Simulation summary

When a cubic AuPdZn2(110) slab (Fm-3m) (4.4 Å thick film) is calculated with DFT (LDA), the electron work function is 4.6 eV.